First-principles data

| formula | space group | method | result |
|---|---|---|---|
| cubic BiHf | P213, cubic | DFT (r2SCAN) | states at Fermi level with spin-orbit coupling 0.42 per eV per atom |
| Rh3Sn7 | Im-3m | DFT (r2SCAN) | states at Fermi level with spin-orbit coupling 0.38 per eV per atom |
| orthorhombic Pt5Fe3 | Ibam, orthorhombic | DFT (r2SCAN) | states at Fermi level with spin-orbit coupling 0.53 per eV per atom; cohesive energy with spin-orbit coupling 5.23 eV/atom |
| Zr5Sn | P-62m | DFT (r2SCAN) | states at Fermi level with spin-orbit coupling 1.10 per eV per atom |
| monoclinic TiZrSb2 | P21, monoclinic | DFT (r2SCAN) | states at Fermi level with spin-orbit coupling 0.49 per eV per atom |
| tetragonal PtPdCaGe2 | P4/nmm, tetragonal | DFT (r2SCAN) | states at Fermi level with spin-orbit coupling 0.42 per eV per atom |
| NdIr4B4 | P42/n | DFT (r2SCAN) | states at Fermi level with spin-orbit coupling 0.27 per eV per atom |
| BaIr2Zn3 | Cmcm | DFT (r2SCAN) | states at Fermi level with spin-orbit coupling 0.50 per eV per atom |
| L1₂-ordered AgPt3 | - | DFT (r2SCAN) | states at Fermi level with spin-orbit coupling 0.83 per eV per atom |
| Ba2SnTe5 | Cm | r²SCAN+rVV10 | states at Fermi level with spin-orbit coupling 0.07 per eV per atom |
| Cu5Au6Sb | P2/m | DFT (r2SCAN) | states at Fermi level with spin-orbit coupling 0.29 per eV per atom |
| orthorhombic Ga3AuZr2 | Fmmm, orthorhombic | DFT (r2SCAN) | states at Fermi level with spin-orbit coupling 0.35 per eV per atom |
| tetragonal Pt7MnY2P3 | I-4m2, tetragonal | DFT (r2SCAN) | states at Fermi level with spin-orbit coupling 0.36 per eV per atom; cohesive energy with spin-orbit coupling 5.47 eV/atom |
| tetragonal BiZr2 | I4/mmm, tetragonal | DFT (r2SCAN) | states at Fermi level with spin-orbit coupling 0.62 per eV per atom |
| orthorhombic SnNi2Y | Pmma, orthorhombic | DFT (r2SCAN) | states at Fermi level with spin-orbit coupling 0.59 per eV per atom |
| La2Ir3ZnAl4 | P-4m2 | DFT (r2SCAN) | states at Fermi level with spin-orbit coupling 0.68 per eV per atom; cohesive energy with spin-orbit coupling 5.06 eV/atom |